Calculated properties

With PET-OMat-S (machine-learned potential), we obtain for BiK2S4Sb (space group C2/m, no. 12) a G_VRH of 22.89 GPa, an E_Hill of 57.32 GPa, a Hill-averaged Poisson ratio of 0.252, a polycrystalline longitudinal elastic wave velocity vl of 4.106 km/s, a polycrystalline shear wave velocity of 2.363 km/s and a θD from the mean sound velocity of 259.8 K.